Q: What does DFT-r2SCAN give for L12 Ag3Au?
A: The frequency of the lowest Γ-point optical mode (negative values denote imaginary frequencies) is 96.46 cm-1.

Q: What does PET-MAD-S 1.6 (machine-learned potential) give for SrNi2As2 [I4/mmm] (+3% biaxial strain in the (001) plane, other dimensions held) (remark: without LO-TO splitting)?
A: The highest optical phonon frequency at Γ is 216 cm-1.